Simulation summary

Crystal  Space group  Theory  DOS near E_F (about ±0.2 eV) [states/eV per atom]  avg. Fermi velocity v_F [10⁵ m/s]
TaNi  P4/nmm  PBEsol  0.553  4.455